| formula | space group | system | functional | remark | result | measured |
|---|---|---|---|---|---|---|
| WTi3O8 | Immm | - | SevenNet-l3i5 (machine-learned potential) | - | lowest optical-branch frequency at the BZ center (negative for an imaginary mode) -185.0 cm^-1 | - |
| Co2CdGe2 | P-3m1 | - | SevenNet-l3i5 (machine-learned potential) | - | lowest optical-branch frequency at the BZ center (negative for an imaginary mode) 73.44 cm^-1 | - |
| LaWN2 | P4/mmm | - | PBEsol | - | lowest optical-branch frequency at the BZ center (negative for an imaginary mode) 142.5 cm^-1 | - |
| OsO4 (osmium tetroxide) | I-42m | - | PET-OMat-S+D3(BJ) (machine-learned potential) | - | lowest optical-branch frequency at the BZ center (negative for an imaginary mode) 92.05 cm^-1 | - |
| HfLiNO | P-6m2 | - | PBEsol | - | lowest optical-branch frequency at the BZ center (negative for an imaginary mode) 251.9 cm^-1; c-axis lattice thermal conductivity at 300 K 49.92 W m⁻¹ K⁻¹; relative permittivity ε_r (electronic contribution, averaged over directions) 5.223; static refractive index n(0) averaged over directions 2.285 | - |
| SrH2SnO2BrCl | Cm | - | PBEsol | - | lowest optical-branch frequency at the BZ center (negative for an imaginary mode) 58.60 cm^-1; relative permittivity ε_r (electronic contribution, averaged over directions) 4.104; static refractive index n(0) averaged over directions 2.026 | - |
| H3OCl | R3m | - | rVV10 | - | lowest optical-branch frequency at the BZ center (negative for an imaginary mode) 184.6 cm^-1 | - |
| TaNaOCl4 | C2 | -0.8% (100) biaxial strain | HSE06+D3(BJ) | doubtful: the cell's symmetry or starting geometry may have kept it from a lower structure | lowest optical-branch frequency at the BZ center (negative for an imaginary mode) -47.00 cm^-1 | - |
| ordered Ge0.75Sn0.25 | P3m1 | - | PBEsol | - | lowest optical-branch frequency at the BZ center (negative for an imaginary mode) 29.79 cm^-1 | - |
| TaNbSi3As | Cm | on the lattice of TaNbAsP3 | MACE-MPA-0 (machine-learned potential) | - | lowest optical-branch frequency at the BZ center (negative for an imaginary mode) 73.63 cm^-1 | - |
| B2PAs | P-4m2 | 16 GPa | r2SCAN+D3(BJ)-ATM | - | lowest optical-branch frequency at the BZ center (negative for an imaginary mode) 258.3 cm^-1; relative permittivity ε_r (electronic contribution, averaged over directions) 8.968; static refractive index n(0) averaged over directions 2.995 | - |
| Sc2S2BrI | Pmm2 | - | HSE06+D3(BJ) | - | lowest optical-branch frequency at the BZ center (negative for an imaginary mode) 62.91 cm^-1 | - |
| MoNaCsCl6 | P312 | - | r²SCAN | - | lowest optical-branch frequency at the BZ center (negative for an imaginary mode) 19.35 cm^-1 | - |
| BiZn2SbO6 | R-3 | - | LDA | - | lowest optical-branch frequency at the BZ center (negative for an imaginary mode) 45.56 cm^-1 | - |
| VP4 | C2/c | -2.4% biaxial strain in the (100) plane | PBEsol | - | lowest optical-branch frequency at the BZ center (negative for an imaginary mode) 152.6 cm^-1 | - |
| Ag2Cu3Sr | P6/mmm | - | PBEsol | - | lowest optical-branch frequency at the BZ center (negative for an imaginary mode) 48.47 cm^-1; phonon-limited in-plane resistivity ρ_ab at 300 K 13.84 μΩ cm; ρ_ph(300 K) along c 5.986 μΩ cm; electron-phonon coupling constant λ 0.264; electronic mean free path at T = 300 K 13.22 nm | - |
| Li3PSe4 (lithium tetraselenophosphate) | Pmn2_1 | - | r²SCAN | - | lowest optical-branch frequency at the BZ center (negative for an imaginary mode) 43.47 cm^-1 | - |
| Al5GaN6 | P3m1 | -1% strain applied along the [0001] axis | r²SCAN | - | lowest optical-branch frequency at the BZ center (negative for an imaginary mode) 97.90 cm^-1; orientation-averaged phonon thermal conductivity at 300 K 144.4 W m⁻¹ K⁻¹; lattice contribution to the thermal conductivity normal to the c axis at 300 K 183.9 W m⁻¹ K⁻¹; direction-averaged lattice contribution to the thermal conductivity at 300 K with every element isotopically pure 149.4 W m⁻¹ K⁻¹ | - |
| BiInCsH | P3m1 | - | SG4 | - | lowest optical-branch frequency at the BZ center (negative for an imaginary mode) 53.07 cm^-1 | - |
| ZnCd5S4Se2 | P3m1 | - | r²SCAN | - | lowest optical-branch frequency at the BZ center (negative for an imaginary mode) 23.64 cm^-1; orientation-averaged phonon thermal conductivity at 300 K 4.471 W m⁻¹ K⁻¹; lattice contribution to the thermal conductivity normal to the c axis at 300 K 4.869 W m⁻¹ K⁻¹; direction-averaged lattice contribution to the thermal conductivity at 300 K with every element isotopically pure 4.568 W m⁻¹ K⁻¹ | - |
| GdVO4 (gadolinium vanadate) | P2/c | fixed GdTaO4 cell | CHGNet 0.3.0 (machine-learned potential) | - | lowest optical-branch frequency at the BZ center (negative for an imaginary mode) 63.26 cm^-1 | - |
| Cu4PdSr | P-6m2 | - | r²SCAN | - | lowest optical-branch frequency at the BZ center (negative for an imaginary mode) 78.18 cm^-1 | - |
| ordered PbGe0.25Sn0.75 | Cmm2 | +3.6% uniaxial deformation along [001], cell otherwise fixed | PBEsol | - | lowest optical-branch frequency at the BZ center (negative for an imaginary mode) 11.96 cm^-1 | - |
| Nb2WCN2 | Amm2 | - | r²SCAN | - | lowest optical-branch frequency at the BZ center (negative for an imaginary mode) 158.5 cm^-1 | - |
| Ni3Ti2ZrSi3 | P3m1 | - | HSE06 | - | lowest optical-branch frequency at the BZ center (negative for an imaginary mode) 122.9 cm^-1 | - |
| Ga3In2BAs6 | Pmm2 | - | PBEsol | - | lowest optical-branch frequency at the BZ center (negative for an imaginary mode) 37.02 cm^-1; orientation-averaged phonon thermal conductivity at 300 K 8.618 W m⁻¹ K⁻¹; direction-averaged lattice contribution to the thermal conductivity at 300 K with every element isotopically pure 8.689 W m⁻¹ K⁻¹ | - |
| calcite calcium carbonate | - | - | r²SCAN | - | lowest optical-branch frequency at the BZ center (negative for an imaginary mode) 96.52 cm^-1; orientation-averaged phonon thermal conductivity at 300 K 3.034 W m⁻¹ K⁻¹; lattice contribution to the thermal conductivity normal to the c axis at 300 K 2.952 W m⁻¹ K⁻¹; c-axis lattice thermal conductivity at 300 K 3.198 W m⁻¹ K⁻¹; direction-averaged lattice contribution to the thermal conductivity at 300 K with every element isotopically pure 3.043 W m⁻¹ K⁻¹ | thermal conductivity 3.6 W/(m K) (calcite), thermal conductivity 3.47 W/(m K) (calcite, single crystal, in the basal plane, 273 K), thermal conductivity 5.526 W/(m K) (calcite, along c, 298 K) |
| Rh2LaAsP | I4mm | - | SevenNet-0 (machine-learned potential) | doubtful: it relaxed to a cell whose proportions differ from the given one's by over 8% | lowest optical-branch frequency at the BZ center (negative for an imaginary mode) 47.45 cm^-1 | - |
| CuCaF6 | R-3 | +1.6% biaxial (0001) strain at constant perpendicular cell length | SevenNet-l3i5 (machine-learned potential) | - | lowest optical-branch frequency at the BZ center (negative for an imaginary mode) 87.60 cm^-1 | - |
| ordered YNiGe0.5Si0.5 | P-6m2 | - | PET-OMat-S (machine-learned potential) | - | lowest optical-branch frequency at the BZ center (negative for an imaginary mode) 45.24 cm^-1 | - |
| PtGe | P213 | - | vdW-DF-cx | - | lowest optical-branch frequency at the BZ center (negative for an imaginary mode) 56.78 cm^-1 | - |
| Cu5Ag | R32 | - | PET-OMAD-S (machine-learned potential) | - | lowest optical-branch frequency at the BZ center (negative for an imaginary mode) 91.81 cm^-1 | - |